[Ba(H2O)9]²⁺(aq) + NH3(aq) ⇌ [Ba(NH3)(H2O)8]²⁺(aq) + H2O was studied in LC-ωPBE-D3(BJ)/SMD//B3LYP-D4 with no outer waters (remark: the same calculation in ωB97M-V/SMD missed its lab check; the method's mean absolute error on like measurements is 10.4 log units), where its log10 K_assoc at T = 25 °C equals 0.1.
A Cl atom (in Cl3Ti; bonded to Ti; accepting an H bond from O; Cl-Ti 2.29 Å; one of 2 alike) of the adsorbed product of the step O-H* + TiCl4 → O-TiCl3* + HCl on hydroxylated MgO(111), with 13.1 bridging OH per nm² (coverage 1.09 per nm²) was studied in HSE06 ΔSCF on r2SCAN+rVV10 geometries (remark: not checked against measurements; the product may have lower forms), where its Cl 2p3/2 core-level shift (CLS) from the line of Cl bound to Ti in gas-phase TiCl4 equals -5.01 eV.
An O atom (neighbours Ga at 1.85 Å (which has 4 O), Ga at 1.87 Å (4 O), Ga at 1.97 Å (5 O)) (the higher in binding energy of 2 such) in amorphous gallium-zinc oxide (2:1 Ga:Zn) (defect-free, melt-quenched sample 3, broadened by 1 eV, energy scale aligned to the experimental peak of ZnO) was studied in r2SCAN with a full core hole (remark: not checked against measurements; a learned potential made the glass), where its peak absorption cross section at the oxygen K edge (1st peak out of 2) equals 1.38 Mb and its O K-edge XANES peak height (absolute cross section, 2nd of 2 peaks) equals 1.06 Mb.
Within LDA on r2SCAN+rVV10 geometries, a ferroelectric Pca2_1 Hf0.5Zr0.5O2(111) film sandwiched between Ru(0001) electrodes under short-circuit conditions (6 cation planes thick, ordered alloy, hcp Ru strained to fit the film, abrupt single-domain model, polarization counted from cubic fluorite, with Hf in place of all the outermost cations at its top interface, polarized toward the top interface) (remark: not checked against measurements) is found to have an out-of-plane internal field E_int in the film (positive if parallel to the polarization) of 0.6 MV/cm.
Within r2SCAN+rVV10, lithium- and gallium-codoped wurtzite ZnO, with 16.7% and 16.7% of cation sites occupied, respectively (σ = 0, single SQS configuration, Zn32Li8Ga8O48) is found to have an effective coordination of O atoms of 3.8 and an average length of bonds to O of 1.937 Å.
Within DFT (PBEsol), a single Bi adatom at a B step (with a triangular microfacet) of Rh(111) (remark: the same calculation in r2SCAN+rVV10 missed its lab check on barriers) is found to have an Ea for hopping on the upper terrace of 0.184 eV, a hopping activation energy along the base of the step of 0.582 eV, a barrier for adatom descent by rolling over the step edge, from the upper-edge site of 0.682 eV, an Ehrlich–Schwoebel barrier for hopping (step-descent saddle energy minus terrace saddle energy) of 0.599 eV, a step-descent barrier by exchange, from the upper step edge of 0.665 eV and a step-edge (Ehrlich–Schwoebel) barrier for interlayer exchange, descent saddle minus terrace saddle of 0.582 eV.
the first intermediate in the aqueous cleavage of the Zr-O bond of Zr(OH)3-OZr(OH)3 (a cluster model of ZrO2) by H3PO4 (1 further explicit water, etchant at 1 mol/L, a path on which the metal first binds the new group; at this point: with the bond whole and a new group other than water on the metal) was studied in B3LYP-D4/C-PCM, where its Zr–O_LG distance (LG: leaving group) equals 2.021 Å.
A defect pair of an O self-interstitial and Zr incorporated on the In sublattice in cubic In2O3 (lowest-energy configuration for each charge state) was studied in DD-r2SCAN (remark: the pair may not be bound; the supercell may bias an open shell's anisotropy; not checked against measurements), where its min. slope of formation energy vs. (001) biaxial tensile strain across orientational variants of the defect, q = +2, EF = VBM equals -137 meV/%, its maximum dE_f/dε over defect orientations for biaxial tensile strain in the (001) plane, q = +2, EF at the VBM equals -83 meV/%, its strain sensitivity of the defect formation energy under [110] uniaxial tensile stress, signed minimum over orientations (q = +2, Fermi level at VBM) equals -75 meV/% and its maximum strain derivative of the defect formation energy over orientations, uniaxial tension along [110], charge state +2, Fermi level at the VBM equals -16 meV/%.
Within LAK on r2SCAN geometries, an O atom (bonded to 1 In, 2 Ga and 1 Zn; 2.86 Å from the defect) at an O vacancy holding two H (charge 0; as two H on metals; the missing O was bonded to 1 In, 1 Ga and 1 Zn; nearest metals Zn at 1.8 Å, Ga at 2.1 Å, In at 2.6 Å, Ga at 3.1 Å and Ga at 3.2 Å) in amorphous mixed oxide of indium, gallium and zinc in the atomic proportions 1:2:1 (remark: such values missed their lab check; a learned potential made the glass) is found to have a C_Q (e²qQ/h) of ¹⁷O of 2.52 MHz.
The band of the torsion of OH bonded to Hf (mixed with the motion of the slab's own bonds; one mode per cell) at the reacting site before the step O-H* + Si2Cl6 → O-Si(SiCl3)Cl2* + HCl (SiCl3 = trichlorosilyl) on hydroxylated monoclinic HfO2(-111), with 2.3 terminal OH and 2.3 bridging OH per nm² (1.3 nm² cell) was studied in r2SCAN+rVV10 (remark: less sure, as it couples to atoms that were held), where its portion of the band attributable to the stated motion equals 63 %.
The reaction O-InMe(dmp)* + H2O → O-In(OH)(dmp)* + CH4 (co-reactant's ligand exchange; following O-H* + InMe2(dmp) → O-InMe(dmp)* + CH4; the grafted In is bonded to two OH of the surface; dmp = 3-dimethylaminopropyl) on hydroxylated rutile SnO2(110) with 4.7 terminal and 4.7 bridging OH groups per nm² (slab model with a 1.29 nm² lateral cell) was studied in r2SCAN+rVV10 (remark: sensitive to the slab's thickness), where its Bader charge of the reacting In atom at the transition state equals 1.66 e, its Bader charge of the reacting C atom at the transition state equals -0.43 e, its Bader charge of the reacting O atom at the transition state equals -1.21 e and its Bader charge of the reacting H atom at the transition state equals 0.45 e.
A C atom (bonded to 3 H and C; one of 3 alike) of intact adsorbed (3-aminopropyl)triethoxysilane on (2×2)-O_hcp/Ru(0001) at θ_O = 0.25 (adsorbed at an areal density of 0.57/nm²) was studied in r2SCAN on r2SCAN+rVV10 geometries (remark: the hole is probably overscreened in this small cell; a charge-transfer final state, so the main line may lie higher), where its q_Bader(C) with the core hole (hole charge included) equals -1.15 e and its ΔN_Bader of the adsorbate (core-hole state minus ground state, overestimates charge transfer) equals 0.48.
Within HSE06 hybrid DFT, Si on Al's site next to a vacancy of Al in wurtzite AlN (P63mc) (charge +1, spin 3/2, about C1 symmetry, nucleus: N with 3 Al at 1.87 to 1.89 Å, 3.52 Å from the atom with the most spin, mean of 2 alike) (remark: the ground state is unsure) is found to have a ¹⁴N A-tensor eigenvalue of smallest magnitude of -3.23 MHz, a ¹⁴N A-tensor eigenvalue of intermediate magnitude of -3.28 MHz, a principal ¹⁴N hyperfine coupling constant of largest magnitude of 33.9 MHz and a core contribution to A_iso(¹⁴N) of -12.3 MHz.
the gas-phase reaction of the precursor Rh(hfac)(CO) with the co-reactant HCl, giving RhH(hfac)Cl(CO) by oxidative addition (hfac: hexafluoroacetylacetonate) was studied in ωB97M-V//ωB97X-D3(BJ) (remark: this method missed its lab check on activation energies), where its enthalpy of the singlet transition state for step 1 of 2 relative to the separated reactants at 298 K equals -67.8 kJ/mol.
Within DD-PBE0 on HSE06 geometries, a defect pair of Cl incorporated on the O sublattice and C incorporated on the O sublattice in monoclinic Ga2O3 (charge 0, spin 1/2, on the O site with 3 Ga at a mean 1.91 Å and the O site with 4 Ga at a mean 2.01 Å, about Cs symmetry, nucleus: Cl with 3 Ga at 2.21 to 2.49 Å, part of the defect, 2.92 Å from the atom with the most spin) (remark: this charge is never the stable one) is found to have a ³⁵Cl quadrupole coupling constant of -17.1 MHz and a N↑ − N↓ in the atom's Voronoi cell of 0.009 electrons.
the SiH2I2* → SiH2I* + I* step on Co/Si-terminated CoSi(100) carrying 3.2 preadsorbed N,N'-dimethylacetamidinate (Me-amd) ligands per nm² (1.56 nm² cell, Me-amd: N,N'-dimethylacetamidinate) was studied in harmonic transition-state theory on rev-vdW-DF2 (remark: this method missed its lab check on clean surfaces' barriers; it may split as it lands; the layer has a lower arrangement that the search missed; the saddle has no imaginary mode on a rigid slab; the saddle is mainly another motion than the bond's breaking), where its log10(kf/s⁻¹) at 200 °C equals 8.1, its log10(kf/s⁻¹) at 300 °C equals 8.7 and its log10(kf/s⁻¹) at 400 °C equals 9.2.
Within LAK on r2SCAN geometries, a Ga atom (bonded to 4 O; 3.01 Å from the defect) at interstitial H (charge -1; as H on metal; nearest metals Ga at 1.6 Å, Ga at 2.1 Å, Ga at 2.5 Å, Ga at 3.0 Å and Ga at 3.7 Å) in amorphous gallium-zinc oxide (5:1 Ga:Zn) (remark: such values missed their lab check; a learned potential made the glass; usually not the lowest form at this charge; includes a lasting rearrangement of the glass) is found to have a nuclear quadrupole coupling constant C_Q of ⁷¹Ga of 9.6 MHz.
An ordered monolayer of the carboxylic acid C12H24O2 (R-COOH → RCOO* + ½ H2, R = undecyl) on bare Ag(111) (3.97 molecules per nm², 2 per cell) was studied in BEEF-vdW on rev-vdW-DF2 geometries (remark: not checked against measurements), where its SAM formation energy per molecule vs the unfunctionalized surface and gas-phase precursor (negative if exothermic) equals -0.56 eV and its work function of the surface without the monolayer equals 4.64 eV.
a Si vacancy with added H near the interface of HfO2/SiO2 on Si(001) (3.0 Å below the upper SiO2/Si(001) interface (interface 1), in the Si) was studied in HSE06 hybrid DFT (remark: one site in one model), where its net spin polarization N↑ − N↓ in charge state 0 equals 1 μB, its shortest bond length of the H atom, to Si, charge state 0 equals 1.488 Å, its IAO atomic charge of H for the defect in charge state 0 equals -0.09 e and its peak single-atom spin from Hirshfeld population analysis, on Si, in the 0 charge state equals 0.48 μB.
Interstitial H in cubic BAs (F-43m) (net spin 1 μB at charge 0 and 0 μB at charge -1, in a metastable form at charge 0) was studied in r2SCAN meta-GGA (remark: this method missed its lab check), where its acceptor ionization energy (0/-) equals 0.43 eV and its acceptor level (0/-) below Ec equals 0.94 eV.
An O atom (bonded to 3 In and 1 Ga; 2.54 Å from the defect) at an O vacancy holding two H (charge 0; as two H on metals; the missing O was bonded to 2 In and 1 Ga; nearest metals Ga at 1.9 Å, In at 2.0 Å, In at 2.1 Å, In at 3.4 Å and In at 3.8 Å) in amorphous indium-gallium oxide (2:1 In:Ga) was studied in HSE06 on r2SCAN geometries (remark: such values missed their lab check; a learned potential made the glass; the structure isn't a minimum in HSE06; includes a lasting rearrangement of the glass), where its C_Q (e²qQ/h) of ¹⁷O equals -2.29 MHz.
a short-circuited metal-ferroelectric-metal capacitor with (001)-oriented Pca21 Hf0.5Zr0.5O2 and RuAl(110) electrodes (8 cation planes thick, ordered alloy, CsCl-type RuAl strained to fit the film, abrupt single-domain model, polarization counted from cubic fluorite, with 1/2 O added and 1/2 H added for each outermost cation at its top interface, polarized away from the top interface, at the interface that the polarization points away from) was studied in r2SCAN+rVV10 (remark: not checked against measurements), where its number of contacts per unit area between film Zr and electrode Al atoms equals 5.0 per nm², its min. contact length (film Zr to electrode Al) equals 3.09 Å and its mean interfacial bond length between film Zr and electrode Al equals 3.25 Å.
Within HSE06 on r2SCAN geometries, an O atom (bonded to 1 Ga and 3 Zn; 3.43 Å from the defect) at an O vacancy (charge 0; the missing O was bonded to 1 Ga and 2 Zn; nearest metals Ga at 1.5 Å, Zn at 1.6 Å, Zn at 1.7 Å, Zn at 3.5 Å and Zn at 3.6 Å) in amorphous gallium-zinc oxide (1:1 Ga:Zn) (remark: such values missed their lab check; a learned potential made the glass) is found to have a C_Q (e²qQ/h) of ¹⁷O of -4.88 MHz.
the H adatom on F-precovered, Al-terminated Al3Ti(110) (15.0 F/nm²) (slab area 1.4 × 10⁻¹⁴ cm² per cell) was studied in optB88-vdW//rev-vdW-DF2 (remark: the same calculation in rev-vdW-DF2 missed its lab check on clean surfaces; the surface itself rearranges; the layer has a lower arrangement that the search missed; may include a further rebuilding of the surface), where its ΔE_form, H2(g) reference equals -0.46 eV and its weakening of adsorption relative to the clean surface (positive if weaker) equals -0.33 eV.
Within RPBE//rev-vdW-DF2, adsorbed CH2CCHCCH on Ir(100) (remark: the same calculation in rev-vdW-DF2 missed its lab check) is found to have an adsorption energy E_ads (negative = bound) of -4.24 eV and a formation energy relative to CH4(g) and H2(g) of 5.41 eV.
Within optB88-vdW//rev-vdW-DF2, the reaction Ru(acac)2(CO)2* → Ru(CH3C(O)CC(CH3)O)(acac)(CO)2* + H* on Al-terminated RuAl(100) precovered with 22.3 Ru per nm² (1.61 nm² cell, acac: acetylacetonate) (remark: the same calculation in rev-vdW-DF2 missed its lab check on clean surfaces' barriers; the program warned about an electronic state; the search may have missed a lower arrangement of the layer; the clean surface was searched harder than the layer; it binds differently on the clean surface) is found to have a ΔETS relative to the clean surface (gas-phase reference for both) of -0.93 eV.
A defect pair of Ti incorporated on the Hf sublattice and F incorporated on the O sublattice in HfZrO4 (No. 7) (polar orthorhombic phase, Hf and Zr in alternate (001) planes, charge 0, spin 1/2, on the O site with 2 Hf and 1 Zr at a mean 2.11 Å, about C1 symmetry, nucleus: Zr with 7 O at 2.04 to 2.25 Å, 3.35 Å from the atom with the most spin) was studied in HSE06 hybrid DFT (remark: not checked against measurements), where its quadrupole interaction constant eQV_zz/h for zirconium-91 equals 16.1 MHz and its asymmetry parameter η equals 0.79.
Within r2SCAN+rVV10, the reaction Ga(C2H5)3(g) + H* → Ga(C2H5)2* + C2H6(g) (exchange with a surface group; the molecule's C atom bonds to the surface group's H atom, and the rest of the molecule stays on the surface) at a surface P atom on H-covered 2×2 GaP(001) surface (1 H atom per dimer, A_cell = 1.18 nm²) is found to have a ΔZPE‡ (transition state minus adsorbed state) of -0.06 eV, a zero-point energy correction to the transition-state energy relative to the separated reactants of -0.06 eV, a ΔZPE_ads before reaction of 0.01 eV and a zero-point energy correction to the reaction energy from the separated reactants to the separated products of 0.07 eV.
a free-standing (101) film of 5 cation layers cut from polar orthorhombic (Pca21) ZrO2 (polar axis c, bare) was studied in r2SCAN+rVV10 (remark: this method missed its lab check; it may have no barrier to the lower form; only metastable), where its (d_1,2 − d_bulk)/d_bulk for cation planes numbered from the +P face equals 1.0 %, its (d_2,3 − d_bulk)/d_bulk for cation planes numbered from the +P face equals -6.1 %, its (d_3,4 − d_bulk)/d_bulk for cation planes numbered from the +P face equals -1.0 % and its (d_4,5 − d_bulk)/d_bulk for cation planes numbered from the +P face equals -6.4 %.
an adlayer of atomic Al on Al/Cu-terminated θ-CuAl2(101) (slab area 1.41 × 10⁻¹⁴ cm² per cell) was studied in optB88-vdW//rev-vdW-DF2 (remark: not checked against measurements; at best metastable in rev-vdW-DF2), where its E_f per adsorbate at 17.1 nm⁻² (average, referenced to bulk Al) equals 0.01 eV.
A C atom (bonded to 3 H and C; one of 3 alike) of intact adsorbed Al(OEt)3 on OH-terminated α-cristobalite SiO2(101) bearing 4.9 single Si–OH groups per square nanometer (adsorbed at an areal density of 0.61/nm²) was studied in PBEsol ΔSCF on r2SCAN+rVV10 geometries (remark: not checked against measurements), where its core-level C 1s binding-energy shift (relative to C bonded to 3 H and C in gaseous Al(OEt)3) equals -0.46 eV.
Within optB88-vdW//rev-vdW-DF2, NH3(ads) → NH2(ads) + H(ads) on Mo(321) at a (CH3)3CN precoverage of 3.0 nm⁻² (slab area 1.67 × 10⁻¹⁴ cm² per cell) (remark: the same calculation in rev-vdW-DF2 missed its lab check on clean surfaces' barriers; the layer rearranges into a lower form than its reference; the layer has a lower arrangement that the search missed; counts from the reactant's rearranged layer; the top may be too high, as its layer is in a higher form than the reactant's; the search may have missed a lower arrangement of the layer) is found to have an activation barrier relative to the adsorbed reactant of 0.82 eV.